Calculations on SrCaGe2N2 (P21/m) (2 + 2 superlattice) with r²SCAN yield a heat of formation of -0.72 eV atom⁻¹.

Calculations on Sc2Ti2GaGe (P4mm) (1 + 1 superlattice) with GGA-PBEsol yield a heat of formation of -0.61 eV atom⁻¹.

With WC, we obtain for Li2MnCl4 (Cmmm) a heat of formation of -1.51 eV atom⁻¹.

Calculations on Zr6FeSe2 (P-62m, hexagonal) with rVV10 yield a heat of formation of -0.63 eV atom⁻¹.

Calculations on Ti6TlInN2 (P4/mmm) (1 + 1 superlattice) with GGA-PBEsol yield a heat of formation of -0.95 eV atom⁻¹.

With optB86b-vdW, we obtain for TaNbS4 (P3m1, trigonal) (2 + 2 superlattice) (remark: doubtful: it includes the strain energy of another functional's geometry) a heat of formation of -1.20 eV atom⁻¹.

Calculations on BeHgGe2As4 (I-4, tetragonal) with rSCAN (remark: doubtful: it includes the strain energy of another functional's geometry) yield a heat of formation of -0.10 eV atom⁻¹.

Calculations on Mo4Co2CuNi (Pmm2, orthorhombic) (1 + 1 superlattice) with PET-OMat-S (machine-learned potential) yield a heat of formation of 0.08 eV atom⁻¹.

Calculations on half-Heusler TmPtSb with r²SCAN yield a heat of formation of -1.14 eV atom⁻¹.

With TM, we obtain for MnMoIr6 (P-6m2, hexagonal) (1 + 1 superlattice) (remark: doubtful: it includes the strain energy of another functional's geometry) a heat of formation of -0.23 eV atom⁻¹.

With LAK, we obtain for CaMg2InO (P4/mmm, tetragonal) (remark: doubtful: it includes the strain energy of another functional's geometry) a heat of formation of -1.16 eV atom⁻¹.

Calculations on Mn2Co2SiGe (P-6m2, hexagonal) (1 + 1 superlattice) with LDA yield a heat of formation of -0.32 eV atom⁻¹.

With RPA@r2SCAN, we obtain for SnSiO4 (Cmmm, orthorhombic) a heat of formation of -2.30 eV atom⁻¹.

With LDA, we obtain for TiNi4 (R-3m, rhombohedral) (remark: doubtful: it includes the strain energy of another functional's geometry) a heat of formation of 0.01 eV atom⁻¹.

Calculations on MgZnC (P4/nmm) (1 + 1 superlattice) with LDA yield a heat of formation of 0.43 eV atom⁻¹.

With optB86b-vdW, we obtain for NbCoGe (Pnma, orthorhombic) (remark: doubtful: it includes the strain energy of another functional's geometry) a heat of formation of -0.48 eV atom⁻¹.

Calculations on EuLiTeF (P4/nmm) with r²SCAN yield a heat of formation of -2.50 eV atom⁻¹.

With GGA-PBEsol, we obtain for SrPdAu4 (P-6m2, hexagonal) a heat of formation of -0.48 eV atom⁻¹.

With HSE, we obtain for orthorhombic PdGe a heat of formation of -0.57 eV atom⁻¹.

Calculations on Ag2AlGaS4 (I-4) (1 + 1 superlattice) with HSE yield a heat of formation of -0.76 eV atom⁻¹.

With r²SCAN, we obtain for YSiGe (P6/mmm, hexagonal) (4 + 4 superlattice) a heat of formation of -0.51 eV atom⁻¹.

With GGA-PBEsol, we obtain for YNiCuZn (R3m, rhombohedral) a heat of formation of -0.31 eV atom⁻¹.

Calculations on V2RuPt (Pmmm) (3 + 3 superlattice) with r²SCAN yield a heat of formation of -0.37 eV atom⁻¹.

With PET-MAD-S 1.6 (machine-learned potential), we obtain for La4MgAgPb2 (P4/mmm, tetragonal) (1 + 1 superlattice) a heat of formation of -0.50 eV atom⁻¹.